DFT-r2SCAN predicts that ordered Sn0.4Ge0.3Si0.3 (Imm2, no. 44) (uniaxially strained by +0.75% along [001]) (remark: doubtful) has an electronic DOS in a window of about ±0.2 eV centered on the Fermi energy of 0.050 states/eV per atom. r2SCAN+SOC gives Ba2ZrNbO6 (P4/mmm, no. 123) (uniaxially strained by +2% along [100]) an electronic DOS in a window of about ±0.2 eV centered on the Fermi energy of 0.236 states/eV per atom. r2SCAN+rVV10 predicts that ReLi2Cl6 (R-3, no. 148) (remark: not the ground state) has an E_form of -1.45 eV per atom. LAK gives ordered Hf0.4Zr0.6O2 (R-3m, no. 166) (uniaxially strained by -3% along [0001]) a theoretical VBM–CBM gap of 4.07 eV. PET-OMat-S (machine-learned potential) gives Sr3PBi (P-6m2, no. 187) a wavenumber of the lowest-lying optical phonon at the Brillouin zone centre (negative if imaginary) of 40.95 1/cm. PET-MAD-S 1.6 (machine-learned potential) gives ordered InAs0.5Sb0.5 (P3m1, no. 156) a mean atomic volume of 31.6 Å³/atom. PBE+U gives GdPrNi7P4 (Pmn21, no. 31) a lattice parameter a of 3.751 Å, a b-axis length of 9.217 Å and a lattice parameter c of 10.39 Å. DFT-r2SCAN predicts that Hf2ZrTiO8 (I-42m, no. 121) (uniaxially strained by -2% along [110]) has a mean atomic volume of 10.9 Å³/atom. DFT-PBEsol predicts that BaSrO2 (P4/mmm) (at 3 GPa) has a wavenumber of the lowest-lying optical phonon at the Brillouin zone centre (negative if imaginary) of -74.65 1/cm and a mean high-frequency relative permittivity of 4.173. PET-OMat-S (machine-learned potential) gives Ni3Ga4 (C2/m, no. 12) (sheared by +1.5% between the [010] and [100] axes) a total energy per atom referenced to zero strain of 0.261 meV atom⁻¹ and a tangential stress of 0.353 GPa. SevenNet-0 (machine-learned potential) gives CdSiCS (P3m1, no. 156) (uniaxially strained by -1% along [0001]) a mean atomic volume of 15.9 Å³/atom. DFT-PBE gives Sr2TiSnO6 (I4/m, no. 87) (external pressure of 4 GPa) a theoretical VBM–CBM gap of 2.99 eV. HSE06@PBE predicts that ZrPtS4 (P2/m, no. 10) (+1.5% equibiaxial strain in (100), other strain components zero) has a theoretical direct band gap of 1.848 eV. DFT-r2SCAN predicts that Na2AgSbBr6 (Fm-3m) has a theoretical VBM–CBM gap of 1.02 eV. DFT-r2SCAN predicts that a sheet of GaSbSe3 (biaxially strained in plane by +3%) has a WF of 4.29 eV. DFT-HSE06 predicts that BaPbSn2O6 (Amm2, no. 38) (-1% isotropic strain within the (001) plane) has a theoretical direct band gap of 3.530 eV. HSE06@PBE gives AlB5N6 (P-6m2, no. 187) (external pressure of 2 GPa) a theoretical direct band gap of 5.199 eV. LAK predicts that Mo3TiN4 (R-3m) (on the lattice of Zr3TiN4) has an electronic DOS in a window of about ±0.2 eV centered on the Fermi energy of 0.730 states/eV per atom. HSEsol predicts that antiperovskite Ca3SnO has a theoretical direct band gap of 0.350 eV. PET-OMat-S (machine-learned potential) predicts that RuCu (P-6m2, no. 187) has an E_form of 0.32 eV per atom. DFT-HSE06 gives a sheet of MnFeP2O6 a theoretical VBM–CBM gap of 0.00 eV. MACE-MPA-0 (machine-learned potential) predicts that RuIr3O8 (R-3, no. 148) (+3% equibiaxial strain in (11-20), other strain components zero) has a total energy per atom referenced to zero strain of 31.93 meV atom⁻¹ and an average in-plane stress (σ_xx + σ_yy)/2 (tensile > 0) of 15.62 GPa. DFT-PBE predicts that ZnPdO2 (Pmna, no. 53) has a theoretical direct band gap of 1.162 eV. CHGNet 0.3.0 (machine-learned potential) predicts that ordered InP0.5Sb0.5 (R3m, no. 160) (uniaxially strained by -0.75% along [0001]) has a total energy per atom referenced to zero strain of 0.040 meV atom⁻¹ and a tension-positive uniaxial stress of -0.057 GPa.